[HSE06] alpha-quartz silica, C–O complex (C_Si–Oᵢ), charge -1, spin 1/2, about C1 symmetry, nucleus: O with 1 Si at 1.64 Å, part of the defect and with the most spin (remark: this charge is never the stable one): isotropic ¹⁷O hyperfine coupling a = -44.2 MHz, axial ¹⁷O hyperfine coupling b (A∥ = a + 2b) = -128 MHz, quadrupole coupling eQVzz/h of ¹⁷O = -12.5 MHz, field-gradient asymmetry η = 0.40, net spin on the atom (in its Voronoi cell) = 0.823 electrons, net s spin on the atom (in its PAW sphere) = 0.011 electrons